First-principles data

We ran r2SCAN on boron in an interstitial position ($\mathrm{B_{i}}$) in cubic Al in Fm$\bar{3}$m, no. 225 (p(B$_2$H$_6$) = p(H$_2$) = 1 bar, assuming no compound formation) (remark: this method missed its lab check on heats of solution; beyond the dilute limit, so only a formal value) and found that its common logarithm of the equilibrium B-to-host atom ratio in solid solution at 800 °C is -1.5.

We ran PW6B95-D3(BJ)//ωB97X-D3(BJ) on the reactant complex of the gas-phase ligand exchange Ni(acac)2 + AlCl3 → Ni(acac)Cl + Al(acac)Cl2 (triplet; acac: acetylacetonate) (remark: not checked against measurements; a ground state's spin is unsure) and found that its enthalpy relative to the separated reactants at 298 K is -170.7 kJ/mol.

When hydrogen hopping between interstitial positions in cubic HfN in Fm$\bar{3}$m, no. 225 (ignoring quantum-mechanical tunneling) is calculated with r²SCAN + harmonic transition-state theory (remark: not checked against measurements), the D$_D$/D$_H$ at 100 °C is 0.78, the D$_D$/D$_H$ at 400 °C is 0.80 and the D$_D$/D$_H$ at 800 °C is 0.76.

When the reaction NH2(g) + H* → NH3(g) (abstraction by a radical) at a surface Si atom on hydrogen-terminated 4H-SiC(11$\bar{2}$0) surface (slab model with a 1.07 nm² lateral cell) is calculated with rev-vdW-DF2//r²SCAN+rVV10 (remark: not checked against measurements), the E$_{ads}$ of the unreacted molecule (negative = bound) is -0.26 eV, the energy of the separated products relative to the separated reactants is -1.05 eV, the reaction energy from separated reactants to adsorbed products, before desorption is -1.26 eV and the desorption energy of the gaseous product is 0.21 eV.

When the reaction NH3(g) + CH3* → NH2* + CH4(g) (exchange with a surface group; the molecule's H atom bonds to the surface group's C atom, and the rest of the molecule stays on the surface) at a surface Al atom next to N on otherwise clean GaN(10$\bar{1}$0) surface (H adsorbed on a neighbouring N atom, 1.32 nm² slab cell) is calculated with r²SCAN+rVV10 (remark: not checked against measurements), the activation barrier relative to the adsorbed state is 1.32 eV, the apparent activation energy (TS relative to the separated reactants) is -0.41 eV and the barrier for the back reaction of the adsorbed products is 0.77 eV.

When the oxygen vacancy ($\mathrm{V_{O}}$) in monoclinic ordered Hf$_{0.5}$Zr$_{0.5}$O$_2$ in Pc, no. 7 (polar orthorhombic phase, Hf and Zr in alternate (001) planes, charge -1, spin 1/2, on the O site with 2 Hf and 2 Zr at a mean 2.19 Å, about C1 symmetry, nucleus: O with 2 Hf at 2.11 to 2.23 Å and 2 Zr at 2.15 to 2.25 Å, 2.15 Å from the atom with the most spin) is calculated with DD-PBE0 on HSE06 geometries, the Fermi contact hyperfine coupling a$_{iso}$ of ¹⁷O is -3.67 MHz, the anisotropic part b of the ¹⁷O hyperfine interaction (A∥ = a$_{iso}$ + 2b) is -2.32 MHz, the ¹⁷O quadrupole coupling constant is -1.45 MHz and the Voronoi atomic spin population ρ is 0.034 electrons.

We ran r2SCAN on an In atom (bonded to 5 O; 3.19 Å from the defect) at an O vacancy holding one H (charge +1; as H on metal; the missing O was bonded to 2 In and 1 Ga; nearest metals Ga at 1.7 Å, In at 2.2 Å, In at 2.3 Å, Zn at 2.7 Å and Zn at 3.5 Å) in amorphous oxide with a metal composition of In:Ga:Zn = 4:2:3 (remark: not checked against measurements; a learned potential made the glass; without the cell's charged background, about 0.2 eV higher per unit of positive charge; with the core hole its sign may differ) and found that its initial-state In 1s core-level binding energy shift relative to the In average in the defect-free film is 0.18 eV and its initial-state chemical shift of the In 1s XPS binding energy from the same atom's defect-free value is 0.06 eV.

When interstitial H in amorphous In-Ga-Zn oxide (In:Ga:Zn = 3:1:2) (mean over sites) is calculated with DD-PBE0 (remark: a learned potential made the glass; not checked against measurements; only 8 of 28 sites gave a value; in r2SCAN it would probably ionise first at some sites; a larger cell would probably lower r2SCAN's barrier at most sites), the lowest single-hop barrier from metal-bound H to hydroxyl, charge state -1 is 1.30 eV.

We ran HSE06 on an In atom (bonded to 3 O at 2.11 to 2.24 Å and 1 Zn at 2.76 Å; 1.6 Å from the defect's centre; 1.4 Å into the amorphous InGa3Zn2O8 from the interface) at an O vacancy (charge 0; 2.5 Å into the amorphous InGa3Zn2O8 from the interface) in a stack of bilayer of a-HfO$_2$ on top of a-InGa$_3$Zn$_2$O$_8$ (remark: one small model of the interface) and found that its IAO partial charge on In in the ground state is 0.63 e.

When Ag on Si's site in α-quartz SiO2 in P3221 (charge -2, spin 1/2, about C2 symmetry, nucleus: Si with 4 O at 1.59 to 1.62 Å, 6.23 Å from the atom with the most spin, mean of 2 alike) is calculated with r²SCAN on HSE06 geometries (remark: the isotropic part lacks core polarization), the ²⁹Si isotropic hyperfine coupling constant is -1.16 MHz and the silicon-29 dipolar hyperfine coupling constant (A∥ − A$_{iso}$)/2 is -0.15 MHz.

When gaseous Cu(allyl)⁺ (doublet, cation of: (allyl)copper) is calculated with ωB97X-D3(BJ), the minimum center–ligand bond length r(Cu–C) is 2.080 angstrom and the maximum centre-to-ligand Cu–C distance is 2.282 angstrom.

When Ru(cyclo[CCHCHCHCH])(C$_2$H$_5$)(CO)$_2$/Ru(10$\bar{1}$1) is calculated with rev-vdW-DF2 (remark: this method missed its lab check; a ligand is bound by another atom than usual; a pose with a barely broken bond is lower; some starts fell apart, so it may be short-lived), the ΔE$_{form}$ (ref. Ru(s), CH$_4$(g), H$_2$O(g), H$_2$(g)) is 7.10 eV.

When polar orthorhombic (Pca21) HfO2 with Ce on 6.25% of the cation sites, with the dopants filling adjacent cation planes in turn, normal to the polar phase's b axis (stress-free, Hf30Ce2O64 cell, single domain, axis 1 the long one and 3 along the polarization as counted from fluorite) is calculated with HSE06 (remark: not checked against measurements), the second-order elastic constant C44 is 96 GPa, the second-order elastic constant C55 is 87 GPa and the second-order elastic constant C66 is 128 GPa.

When Ti-doped monoclinic Hf$_{0.5}$Zr$_{0.5}$O$_2$ (P21/c) with 6.25% of cation sites substituted (-3% biaxial strain relative to the polar phase's (001) plane, lowest-energy orientation for this phase, one Hf$_{15}$Zr$_{15}$Ti$_2$O$_{64}$ SQS cell) is calculated with HSE06 on r²SCAN+rVV10 geometries (remark: not checked against measurements), the HOMO energy relative to the polar Pca2_1 film, anion-aligned is -0.11 eV and the conduction-band-minimum shift from the polar Pca21 film's value, anion-aligned is -0.02 eV.

We ran r²SCAN+rVV10 on the removal of one surface atom as H2O(g) on initially clean amorphous Al$_2$O$_3$ after adsorption of 2.7 HF/nm² (periodic surface cell, 1.11 nm² in area) (remark: not checked against measurements; a rebuilt layer, which a real surface needn't reach; an upper bound; one patch of a glass that a learned potential made) and found that its E$_{removal}$ (easiest site found, any ligands from the surface) is 3.30 eV.

When the gas-phase dissociation Se(NH2)(NEtMe)⁺ → Se(NH2)⁺ + NEtMe is calculated with ωB97M-V//ωB97X-D3(BJ) (remark: not checked against measurements; spin-contaminated; the ion is at best metastable), the D(0 K) is 3.11 eV.

When the gas-phase dissociation SnH3(SiMe3)⁺ → SnH3⁺ + SiMe3 is calculated with ωB97M-V//ωB97X-D3(BJ) (remark: not checked against measurements), the D(0 K) is 2.34 eV.

When the reaction CHC(C)OH* → CHC(C)O* + H* on Rh(211) is calculated with harmonic transition-state theory on optB88-vdW//rev-vdW-DF2 (remark: the same calculation in rev-vdW-DF2 missed its lab check on barriers), the log₁₀ of the forward rate constant k$_f$ (s⁻¹) at 200 °C is 6.1, the log₁₀ of the forward rate constant k$_f$ (s⁻¹) at 300 °C is 7.3, the log₁₀ of the forward rate constant k$_f$ (s⁻¹) at 400 °C is 8.1 and the log10 of the backward rate constant in site⁻¹ s⁻¹ at 300 °C and unit coverages is 7.0.

We ran HSE06 ΔSCF on r²SCAN+rVV10 geometries on a Hf atom (bonded to 4 N, and to 2 O of the surface) of intact adsorbed Hf(NMe2)4 on hydroxyl-covered monoclinic HfO$_2$($\bar{1}$11) with OH densities of 2.3 nm⁻² (terminal) and 2.3 nm⁻² (bridging) (surface coverage 0.76 nm⁻²) (remark: its lab check passed, but had no case like this; its calibration, in a metal, may not carry over; at best metastable, as a reacted form is lower; less sure for a transition metal in a compound) and found that its Hf 4f7/2 binding energy (referenced to the vacuum level of the adsorbate-free surface, calibrated to one measured line) is 20.95 eV.

When wurtzite AlN co-doped with Be (12.5% of cation sites) and Si (12.5% of cation sites) (cell and ions relaxed to zero stress, single Al$_{36}$Be$_6$Si$_6$N$_{48}$ SQS cell) is calculated with HSE06 (remark: the same calculation in r2SCAN+rVV10 missed its lab check), the kt2 (electromechanical coupling) is 4.8 %.

When an O atom (neighbours Ga at 1.86 Å (which has 4 O), In at 2.16 Å (6 O), In at 2.17 Å (6 O)) in amorphous In-Ga-Zn oxide (In:Ga:Zn = 1:2:1) (defect-free, quenched sample 3, 1 eV broadening, energy scale calibrated to ZnO's measured peak) is calculated with LAK with a full core hole on r²SCAN geometries (remark: such values missed their lab check; a learned potential made the glass), the E$_{onset}$ (O K-edge, σ = 0.25 Mb) is 532.08 eV, the center of gravity of the O K-edge absorption from 528 to 548 eV is 538.46 eV, the E$_{peak}$ (O K-edge XAS, peak 1 of 3) is 534.9 eV, the absorption peak position E$_{peak}$ at the O K edge (peak 2 of 3) is 538.7 eV and the energy position of peak 3 of 3 in the O K-edge absorption spectrum is 545.1 eV.

We ran ωB97M-V//ωB97X-D3(BJ) on gaseous Se(CF3) (name: (trifluoromethyl)selenium) and found that its Se 4p AO contribution to the excess-electron MO (optimized anion) is 93 % and its RMS radius of the excess-electron orbital in the relaxed anion is 1.5 angstrom.

We ran DD-PBE0 on interstitial H$_2$ in a-InGaZnO with In:Ga:Zn = 5:1:3 (E$_F$ = E$_{CBM}$, with respect to H$_2$(g)) (remark: a learned potential made the glass; not checked against measurements) and found that its standard deviation σ of the defect formation energy over sites neighbouring voids for intact H$_2$ in the 0 charge state is 0.15 eV.

When O at an interstitial site in amorphous In-Ga oxide (In:Ga = 1:2 at. ratio) (site relaxing to a peroxide at q = 0, d(O–Ga) = 2.00 Å and d(O–In) = 2.27 Å on the first O, d(O–Ga) = 1.91, 2.02 Å on the second) is calculated with HSE06 (remark: a learned potential made the glass; not checked against measurements, and a related check on crystals missed; the RPA puts such levels lower in energy; one site in one model), the (0/-2) charge transition level below the CBM is 1.19 eV.